Simulation summary

| Crystal | Space group | Functional | Formation energy per atom [eV atom⁻¹] |
|---|---|---|---|
| Sr2MgP2 | Cmc21 | HSE06 hybrid DFT | -1.16 |
| tetradymite-type Sb2Te2Se | - | r2SCAN+D4 | -0.19 |
| La3Si | P4_2/n, no. 86 | DFT (PBEsol) | -0.41 |
| Ag16Hg7MnSn8Se8S24 | Cm, no. 8 | r2SCAN+rVV10 | -0.31 |